Calculations on Tl₂TeS₂ (Cmc2₁) with r2SCAN, of the electrons alone, at long wavelengths yield a Δn of 0.489 and a RI of 3.343.
Calculations on Na2PdTeSe (Cmc21) with r2SCAN, of the electrons alone yield a Δn of 1.204.
With r2SCAN, of the electrons alone, at long wavelengths, we obtain for LiCaAlF₆ (LiCAF) (P-31c) a Δn of 0.002 and a RI of 1.413. As measured, LiCaAlF6 (P-31c) has a refractive index of 1.39 (trigonal, single crystal, average index).
Calculations on Pb₂ThSe₄ (I-42d) with r2SCAN, of the electrons alone, at long wavelengths yield a Δn of 0.158 and a RI of 3.547.
Calculations on tetragonal bismuth oxychloride with r2SCAN, of the electrons alone, at long wavelengths yield a Δn of 0.295 and a RI of 2.354. In the lab, BiOCl (P4/nmm) shows a size of the birefringence of 0.03 (bismoclite, at 589 nm) and a refractive index of 2.15 (tetragonal, E0_1 type, at 589 nm).
Calculations on NaSnP (P3m1) with r2SCAN, of the electrons alone, at long wavelengths yield a Δn of 0.665 and a RI of 3.004.
Calculations on TlPt₂Se₃ (R-3m) with r2SCAN, of the electrons alone, at long wavelengths yield a Δn of 0.539 and a RI of 3.710.
Calculations on Cs₂SnS₃ (Cmcm) with r2SCAN, of the electrons alone, at long wavelengths yield a Δn of 0.233 and a RI of 2.011.